Simulation summary

According to r²SCAN+rVV10, RbErZnSe3 [Cmcm] (remark: 4f moments left out) has a net magnetization of 0.0 μB/atom.
At the DFT-r2SCAN level, TbCuSb2 [No. 129] (remark: 4f moments left out) shows a net magnetization of 0.0 μB/atom.
According to DFT-r2SCAN, Ti7MoCo16Ge8 [Fm-3m] has a net magnetization of 0.6 μB/atom.
According to DFT-r2SCAN, K2SrIn7 [No. 63] has a net magnetization of 0.0 μB/atom.
According to r²SCAN+rVV10, RbGa3 [No. 119] has a net magnetization of 0.0 μB/atom.
At the DFT-r2SCAN level, 6H-CaAlSi shows a net magnetization of 0.0 μB/atom.
According to DFT-r2SCAN, Zn3In2F8 [C2/m] has a net magnetization of 0.0 μB/atom.
According to DFT-PBEsol, Nb3AlC [No. 63] has a net magnetization of 0.0 μB/atom.
At the DFT-r2SCAN level, Hf15VO32 [P1] (remark: the magnetic order is undecided) shows a net magnetization of 0.0 μB/atom.
At the r²SCAN+rVV10 level, Mg2HgZnS4 [I-42m] shows a net magnetization of 0.0 μB/atom.
At the DFT-r2SCAN level, Ba3MoN4 [No. 61] shows a net magnetization of 0.0 μB/atom.
According to DFT-r2SCAN, NiRhSb6 [No. 12] has a net magnetization of 0.0 μB/atom.
According to DFT-r2SCAN, LiCuP [No. 12] has a net magnetization of 0.0 μB/atom.
According to DFT-r2SCAN, wurtzite-derived Zn3MoN4 has a net magnetization of 0.0 μB/atom.
At the r²SCAN0 level, BaCa2O3 [No. 164] shows a net magnetization of 0.0 μB/atom.
At the DFT-HSE06 level, LaPr7Ni8Bi8 [No. 216] (remark: 4f moments left out) shows a net magnetization of 0.0 μB/atom.